Simulation summary

* β-Si3N4 (P63/m), Sb on N's site, charge -3, spin 1/2, on the N site with 3 Si at a mean 1.74 Å, about C1 symmetry: DD-PBE0 on HSE06 geometries (remark: this charge is never the stable one) net spin on all the N atoms 0.32 electrons, net spin on all the Sb atoms 0.25 electrons, net spin on all the Si atoms 0.43 electrons
* polar o-phase of HfO2 (Pca2_1) with Si substituting 3.12% of the cations and 3.12% of the O sites left vacant without charge compensation, unstressed, one Hf31SiO62 SQS, uniform polarization inversion, SA-type oxygen displacement across the cation planes, Pbcm structure on the path: DFT (LDA) (remark: not checked against measurements) switching barrier 153.5 meV per formula unit, energy of the reversed state relative to the start, with the dopants left in place 15.3 meV per formula unit, spontaneous polarization (half the charge switched along c) 71.3 μC/cm²
* AlN(10-10), with one NH2 on each top Al and one H on each top N, after replacing 6.5 NH2 per nm² by Cl, reaction NH2(surface) + HCl(g) → Cl(surface) + NH3(g), cell area 0.93 nm²: (RPA+rSE)@PBEsol//r2SCAN+rVV10 (remark: not checked against measurements) mean reaction energy (from zero up to this coverage) -0.80 eV
* amorphous Al2O3 with 7.2 OH per nm², reaction O-H* + MoO2Br2 → O-MoO2Br* + HBr, 1.11 nm² cell, gas at 10 Pa: transition-state theory on rev-vdW-DF2//r2SCAN+rVV10 (remark: this method missed its lab check on sticking probabilities; includes a surface proton's move; one patch of a glass that a learned potential made; other bonds change too; the slab has a lower form) log10 of the net rate per site in s⁻¹, ignoring competing reactions (150 °C) 4.2, log10 of the net rate per site in s⁻¹, ignoring competing reactions (250 °C) 4.1, log10 of the net rate per site in s⁻¹, ignoring competing reactions (350 °C) 4.1, log10 of the net rate per site in s⁻¹, ignoring competing reactions (450 °C) 3.9
* gas-phase dissociation Zr(MeCp)Me(OMe)⁻ → ZrMe(OMe) + MeCp⁻: ωB97M-V//ωB97X-D3(BJ) (remark: not checked against measurements; a ground state's spin is unsure) dissociation energy at 0 K 3.25 eV
* gaseous Rh(dmae)⁻, quartet, anion of: (2-dimethylaminoethoxo)rhodium: ωB97X-D3(BJ) (remark: a ground state's spin is unsure) zero-point energy 3.904 eV
* freestanding HfO2 membrane with (011) faces and 8 cation layers, derived from the polar oIII polymorph (Pca2_1), polar c direction, ε∥ = -1.5% (biaxial), each 36 Å² cell carrying 1 extra OH⁻ on its positive surface and 1 extra H⁺ on its negative surface: r2SCAN+rVV10 (remark: not checked against measurements) effective coordination number in cation layer 7 (counted from the polarization's positive face) 6.9, effective coordination number in cation layer 8 (counted from the polarization's positive face) 5.4
* substitutional N at the O site in low-density amorphous InGaZnO4 (ρ = 5.24 g/cm³), oxygen position formerly bound to gallium (1.82 Å), zinc (1.90 Å) and indium (2.11 Å): hybrid DFT (HSE06) (remark: a learned potential made the glass; not checked against measurements, and a related check on crystals missed; a single hole may be bound too weakly; one site in one model; includes a lasting rearrangement of the glass) effective correlation energy U 0.68 eV
* thermal CoSi ALD on the Co/Si termination of CoSi(100) with an added H2 pulse after each Co(iPr-dad)2/SiHCl3 sequence, doses: 10 Pa for 2 s then 100 Pa for 10 s then 100 Pa for 10 s, with 5 s purges, iPr-dad: 1,4-diisopropyl-1,4-diazabutadiene: a mean-field microkinetic model on rev-vdW-DF2 (worse than guessing on published processes) (remark: this model missed its lab check; growth from the precursor alone may be false; the model has no sink for the precursor's carbon, so any that stays limits growth; some by-products' volatility is assumed; rests on which adsorbates are assumed to crowd each other; the precursor may go on decomposing, so the real window may end far lower; the film may be impure) lowest temperature of the ALD window (scanned from 50 to 400 °C) 225 °C
* amorphous In-Ga-Zn oxide (In:Ga:Zn = 2:1:2), Zn atom (bonded to 4 O; 3.67 Å from the defect) at interstitial H (charge -1; as H on metal; nearest metals Zn at 1.6 Å, In at 2.1 Å, Zn at 2.5 Å, Ga at 2.5 Å and Zn at 3.2 Å): HSE06 on r2SCAN geometries (remark: such values missed their lab check; a learned potential made the glass; usually not the lowest form at this charge; includes a lasting rearrangement of the glass) quadrupole coupling C_Q of ⁶⁷Zn 24.6 MHz
* α-quartz SiO2 (P3221), B on Si's site next to P on Si's site, charge 0, C1 symmetry, local vibrational mode: the 4th highest of 6, mainly a stretch of O-P, in a phonon gap: DFT (r2SCAN) share of the mode's kinetic energy (on an O 1.58 Å from the defect's P) 0.47, share of the mode's kinetic energy (on an O 1.57 Å from the defect's P) 0.15, share of the mode's kinetic energy (on the defect's P) 0.13
* the gas-phase reaction Fe(dmae)2 → Fe(dmae) + dmae, dmae: 2-dimethylaminoethoxo: a collision-limit estimate on ωB97M-V//PBE0-D3(BJ) (remark: not checked against measurements; the functionals disagree widely; a ground state's spin is unsure) log10 of an upper bound on the high-pressure rate constant in s⁻¹ (200 °C) -30.7, log10 of an upper bound on the high-pressure rate constant in s⁻¹ (300 °C) -21.7, log10 of an upper bound on the high-pressure rate constant in s⁻¹ (400 °C) -15.3
* SiCl3 on the mixed nickel/silicon-terminated NiSi (111) surface: rev-vdW-DF2 net Bader charge on the adsorbate -0.28 e, work function change on adsorption (one adsorbate per 1.16 nm²) 0.30 eV, highest harmonic wavenumber of the adsorbate 537 cm-1
* Sc-doped β-Ga2O3 (C2/m, 8.33% of Ga sites substituted, 3.2×10²¹ cm⁻³), neutral dopant in a periodic supercell, site coordinated by 6 O, undoped r2SCAN lattice parameters, without SOC: LAK on r2SCAN geometries (remark: not checked against measurements) shift of the valence band edge on doping (aligned at the host's cores) -0.044 eV, spectral weight kept by the valence band edge 97 %, share of the valence band edge on Sc 0.3 %, shift of the conduction band edge on doping (aligned at the host's cores) 0.268 eV, spectral weight kept by the conduction band edge 93 %, share of the conduction band edge on Sc 1.6 %
* Si–N bond scission by aqueous HF/HCl in the SiN_x model cluster Si(NHSiH3)2(OH)-NHSiH3, explicit solvation by 3 extra waters, 1 molar etchant in preassociated form, associative channel: LC-ωPBE-D3(BJ)/SMD//B3LYP-D4 (remark: this method missed its lab check; in ωB97M-V/SMD it lies below a neighboring minimum, so is no barrier from that side) Gibbs energy of the second transition state relative to the separated reactants (H transfer, 25 °C) -14.1 kJ/mol
* TiO2 in its rutile form, (111) epilayer with 0% strain along both in-plane directions, space group P42/mnm, axes as in undistorted rutile, ordered a ≤ b: r2SCAN+rVV10 (remark: this method missed its lab check; r2SCAN+rVV10 missed a lab check of how strain shifts anatase's soft mode; undoped rutile TiO2 comes out much too soft) soft-mode frequency along a 110 cm-1, soft-mode frequency along b 110 cm-1, soft-mode frequency along c 107 cm-1, soft-mode share of the ionic permittivity along a 0.49, soft-mode share of the ionic permittivity along b 0.49, soft-mode share of the ionic permittivity along c 1